First-principles data

Rh(CH$_{2}$CHCH$_{2}$)(CO) adsorbed on Si-terminated RhSi(011) (MnP type, axes b < a < c) carrying 6.3 preadsorbed Cl per nm², 1.58 nm² cell; rev-vdW-DF2; nearest-neighbour Rh_ads–Si_surf distance 2.38 angstrom; shortest adsorbate-surface Rh-Rh bond length 2.73 angstrom; nearest-neighbour C_ads–Rh_surf distance 2.03 angstrom; maximum Rh–C bond distance in the adsorbate 2.25 angstrom; longest carbon-carbon bond length in the adsorbate 1.42 angstrom; carbon–oxygen bond length in the adsorbate 1.17 angstrom